Calculated properties

DFT (PBEsol) gives CoS2 in Pa-3 a density of states within about 0.4 eV of the Fermi level of 0.581 states/eV per atom, a spin polarisation near the Fermi level of 22.87 % and a largest spin moment on one atom of 0.702 μB. Experiment gives it an ordered moment of 0.9 μB (pyrite type, for Co, neutron diffraction and NMR). PET-OMat-S (machine-learned potential) predicts that κ-Fe3AlC in Pm-3m has a volume of 10.4 Å³ per atom.